Simulation summary

Formula	Space group	Case	Functional	Remark	Work function Φ [eV]
monoclinic P<sub>2</sub>W	-	(0 1 0) facet, film 9.4 angstroms in thickness	optB88-vdW	-	5.16
NbRhNi	Amm2	(100) surface, 17.3 Å film	MS0	-	4.44
Ag<sub>4</sub>CuS<sub>2</sub>	#166	(0001) facet, film 14.2 angstroms in thickness	PBEsol	-	4.61
Cu<sub>3</sub>NiPt	#44	(0 1 0) facet, film 7.0 angstroms in thickness	LDA	-	5.21
AsPt<sub>2</sub>SnSr	#11	(0 1 0) facet, film 8.9 angstroms in thickness	HSE06	-	4.08
Pt<sub>2</sub>Se<sub>3</sub>Te	-	neutral Pt vacancy defect (next to 4 Se and 2 Te) in a sheet, cell size N<sub>atoms</sub> = 24	r2SCAN+D3(BJ)	doubtful	5.38
Se<sub>4</sub>TeV	#12	two-dimensional structure, number of layers: 3	LDA	-	5.59
Ag<sub>2</sub>AlGaY	#129	(1 0 0) facet, film 4.1 angstroms in thickness	PBEsol	-	4.19
As<sub>8</sub>Pd<sub>3</sub>Rh	#148	(0001) facet, film 10.4 angstroms in thickness	HSE06	doubtful: the cells may differ in a second way, such as a distortion that only some of them made, so their differences needn't come from the stated change	4.87
As<sub>2</sub>Ga<sub>4</sub>NP	#121	(1 0 0) facet, film 8.0 angstroms in thickness	r2SCAN	-	4.57
Mn2Fe2Co3	I4/mmm	(101) surface, 8.2 Å film	r2SCAN	-	3.89
Pd<sub>2</sub>SnY	#194	(10-10) facet, film 11.8 angstroms in thickness	mBEEF	-	3.59
Au<sub>4</sub>Ca<sub>5</sub>Ge	#123	(1 1 0) facet, film 7.5 angstroms in thickness	PBEsol	-	2.99
Au<sub>2</sub>CuSc<sub>3</sub>	#123	(1 0 1) facet, film 9.4 angstroms in thickness	r2SCAN	-	3.59
CeCoGeH	-	(100) film, about 10 Å thick, with Sm for the outermost Ce	PBEsol	-	3.30
CaGaInPd<sub>2</sub>	-	(100)-oriented slab, roughly 9 angstroms thick, using the ordered phase's crystallographic axes	PBEsol	-	3.90
Mn6Co5Ni	Immm	(001) surface, 12.0 Å film	r2SCAN	-	4.34
Ti4Rh5Al	P4/mmm	(110) surface, 8.2 Å film	r2SCAN	-	4.33
Al<sub>2</sub>Au<sub>2</sub>Y	#139	(1 0 0) facet, film 4.1 angstroms in thickness	HSE06	-	4.52
ScB4	P4/mbm	(100) surface, 3.5 Å film	r2SCAN	-	4.19
MgPSn	-	(100)-oriented slab, thickness t ≈ 9 Å (ordered-cell indices), In substitution at the outermost Mg sites	r2SCAN	-	4.38
BaGa<sub>2</sub>Ge<sub>2</sub>	#164	(10-11) facet, film 13.4 angstroms in thickness	LDA	-	3.35
FeHf<sub>2</sub>In	#123	(1 1 0) facet, film 4.3 angstroms in thickness	WC	-	3.76
BrHHfS	-	Ta substitutional on Hf in a sheet, site fraction 1/9	r2SCAN	doubtful	4.92
Hf<sub>4</sub>MnRh<sub>3</sub>	#123	(1 1 0) facet, film 11.4 angstroms in thickness	r2SCAN	-	4.20
V2Ti2O7	C2/m	(010) surface, 12.8 Å film	PBEsol	-	4.64
Zr4Mn	I4/m	(101) surface, 8.9 Å film	v2-sregTM	-	3.23
Mg<sub>2</sub>Rh<sub>2</sub>Zn	#127	(1 0 1) facet, film 13.2 angstroms in thickness	PBEsol	-	3.90
Ag<sub>2</sub>Pt	#10	(1 0 0) facet, film 20.8 angstroms in thickness	PBEsol	-	4.96
V<sub>2</sub>W<sub>7</sub>	#164	(10-10) facet, film 7.6 angstroms in thickness	r2SCAN	-	4.26
Ga<sub>2</sub>V<sub>3</sub>	#127	(1 0 0) facet, film 9.8 angstroms in thickness	PBEsol	-	4.44
CaNbO<sub>3</sub>	#62	(1 0 0) facet, film 5.6 angstroms in thickness	r2SCAN	-	2.83